First-principles data

| crystal | space group | case | theory | remark | ¹¹⁵In isotropic hyperfine constant [MHz] | ¹¹⁵In dipolar hyperfine coupling T (A∥ = A_iso + 2T) [MHz] |
|---|---|---|---|---|---|---|
| bixbyite In2O3 | Ia-3, #206 | Al(In)-Mo(In), charge +2, spin 1/2, on the In site with 6 O at a mean 2.18 Å and the In site with 6 O at a mean 2.19 Å, about C1 symmetry, nucleus: In with 6 O at 2.11 to 2.27 Å, 3.34 Å from the atom with the most spin | DD-PBE0 on HSE06 geometries | the isotropic part lacks core polarization | 225 | 4.58 |